DFT results

Calculations on the band of the O-H stretch of weakly hydrogen-bonded OH bonded to Si (one mode per cell) at the reacting site before the step O-HfCl3* + H2S → O-HfCl2(SH)* + HCl (earlier: HfCl4 binds at O-H and loses Cl as HCl) on Q³ α-cristobalite SiO₂(101) surface (4.9 SiOH nm⁻²) (simulation cell of 1.6 nm²) with rev-vdW-DF2 (remark: not checked against measurements) yield a per-cell infrared absorption intensity for light polarized normal to the surface of 120 km/mol.